DFT results

| Formula | Case | Theory | Work function Φ of the adsorbate/substrate system [eV] |
|---|---|---|---|
| pristine Cu(100) | intact adsorbed H2O, adsorption density 0.99 nm⁻² | r2SCAN on r2SCAN+rVV10 geometries | 4.16 |